Compound; Space group; System; Method; Result
Si₄TiW₂Zr; Pm, monoclinic; +4.5% shear, axes [010] and [001]; WC; average DOS within approximately ±0.2 eV of the Fermi level 0.631 states/eV per atom
B₂NP; P3m1, trigonal; +3% uniaxial strain parallel to [0001]; DFT (PBEsol); cell volume per atom 8.9 A^3/atom
AlGa₄N₅; Cm, monoclinic; -; DFT (PBE); "theoretical density 5.411 g cm⁻³; average distance from each atom to its closest neighbor 1.941 angstrom; lattice parameter a 10.60 angstrom; b-axis lattice constant 3.196 angstrom; lattice constant c 7.827 angstrom; β (conventional cell) 119.5 degrees"
CuMnTe₂; R-3m, rhombohedral; -; DFT (PBE); "theoretical density 6.997 g cm⁻³; average distance from each atom to its closest neighbor 2.802 angstrom; lattice parameter a 3.958 angstrom; lattice constant c 19.61 angstrom; average distance from the Te site to its 6 nearest neighbors 2.809 angstrom"
Mg7PbSe6Te2; Amm2; -2.4% uniaxial strain along [001]; PBE+D3(BJ); computed direct band gap 2.193 eV
B6Sb; R-3m; -; RPBE+D3; cell volume per atom 10.4 A^3/atom
C₃Ge₂Si₅; R3m, rhombohedral; at 1.5 GPa; r2SCAN meta-GGA; average DOS within approximately ±0.2 eV of the Fermi level 0.157 states/eV per atom
AlGaP₂; P3m1, trigonal; -0.75% uniaxial strain parallel to [11-20]; DFT (PBE); cell volume per atom 20.8 A^3/atom
AlGaO₃; Pm-3m, cubic; -; DFT (PBE); "theoretical density 4.835 g cm⁻³; average distance from each atom to its closest neighbor 1.991 angstrom; lattice parameter a 3.677 angstrom; average distance from the Ga site to its 12 nearest neighbors 2.600 angstrom"
LaO₈Ta₂Y; P2, monoclinic; -; DFT (PBE); directionally averaged hole effective mass (harmonic mean) 2.286 m₀
Ag₂Cu₇NiPd₂; Pmm2, orthorhombic; -; EAM (force field); lowest optical-branch frequency at the BZ center (negative for an imaginary mode) 65.48 cm-1
F₄MnNa; Cmmm, orthorhombic; -; DFT (PBEsol); magnetization M 0.67 Bohr magnetons per atom
MgPbSSe; Pmm2, orthorhombic; -; PET-OMat-S (machine-learned potential); cell volume per atom 26.7 A^3/atom
BiGe₂LiO₆; P4/mmm, tetragonal; at 9 GPa; HSE06+D3(BJ); computed direct band gap 4.093 eV
I₂SSi; C2/m, monoclinic; +1.5% uniaxial strain parallel to [010]; rVV10; "longest S–X distance (X = first-shell neighbor) 2.074 angstrom; mean strain normal to the load axis -0.717 %"
HfSi2; Fddd; -; PET-MAD-S 1.6 (machine-learned potential); lowest optical-branch frequency at the BZ center (negative for an imaginary mode) 127.7 cm-1